Q: What does harmonic transition-state theory on RPBE//rev-vdW-DF2 give for splitting of CCH₂CHCCCHCHC* into co-products CCH₂CHCC* and CHCHC* on the (100) face of iridium?
A: The log10(k_f/s⁻¹) at 200 °C is -3.9, the log10(k_f/s⁻¹) at 300 °C is -0.8, the log10(k_f/s⁻¹) at 400 °C is 1.4 and the log10 of the backward rate constant in site⁻¹ s⁻¹ at 300 °C and unit coverages is 1.0.